Computed values

Crystal; Symmetry; Case; Functional; Result
TiRh8 (110) surface; I4/mmm; thickness t = 22.8 Å; N12; DOS near E_F (about ±0.2 eV) 1.393 states/eV per atom
CaAgPb2; P4/nmm; -; r²SCAN+SOC; DOS near E_F (about ±0.4 eV) 0.455 states/eV per atom
HfTiC2; -; (100) slab, approx. thickness: 10 Å, orientation: {110} (parent cubic basis); HISS; work function 3.55 eV
Sc3Pt2; -; (10-10) film, about 12 Å thick, with Ag for the outermost Pt; HSE12s; DOS near E_F (about ±0.2 eV) 0.490 states/eV per atom